DFT results

compound, symmetry, method, ΔE_f [eV/atom]
AgPt₂IrBa₈, P2/m, DFT (r2SCAN), -0.46
InGa6Sn2, C2/m, DFT (r2SCAN), 0.13
Ru₆NbTi₅, Immm, DFT (r2SCAN), -0.75
AlIrTi₄, C2/m, DFT (r2SCAN), -0.52